[r²SCAN] Ge5Te6 (#166): E_form = -0.02 eV atom⁻¹
[r²SCAN] FeCo6 (R-3): site magnetic moment (max.) = 2.88 Bohr magnetons, magnetisation μ_0M = 2.07 T, magnitude of the spin polarization at the Fermi level = 65 %, energy gain of the FM state over the most stable alternative spin configuration = 177 meV per magnetic atom
[r2SCAN+rVV10] Cu2SnS3 (Cc): bulk modulus B = 78 GPa
[r²SCAN] Sc3Ir2 (#140): atomic volume = 18.6 Å³ per atom
[revTPSS] ordered FeGa0.25Al0.75 (#10): site magnetic moment (max.) = 1.68 Bohr magnetons, magnetisation μ_0M = 0.00 T, magnitude of the spin polarization at the Fermi level = 0.00 %, energy gain of the FM state over the most stable alternative spin configuration = -15 meV per magnetic atom
[the RPA on a second structure type (on r2SCAN's orbitals)] NaMgAs (#129): ΔE_RPA (half-Heusler) = 93 meV atom⁻¹
[r²SCAN] CaY6S8(100) slab (#225): surface energy σ = 0.64 J m-2
[evGW0 from r2SCAN] magnesium aluminate spinel (#227): lowest direct quasiparticle bandgap at the evGW₀ level = 9.07 eV
[r2SCAN+rVV10] MgAl2Se2S2 (R-3m): mass density = 3.18 g/cm3, E_hull (compound itself excluded from the hull) = 2 meV atom⁻¹, E_coh per atom = 4.26 eV atom⁻¹
[a fit to the RPA's screening (on r2SCAN's bands)] RbCdGeAs2 (#2): range-separation parameter μ = 1.16 Å⁻¹
[r²SCAN] Ag2HgSiSe2S2 (#5): mass density = 5.79 g/cm3, E_hull (compound itself excluded from the hull) = 37 meV atom⁻¹, E_coh per atom = 3.10 eV atom⁻¹
[r²SCAN] FeRh7 (Fm-3m): bulk modulus B = 265 GPa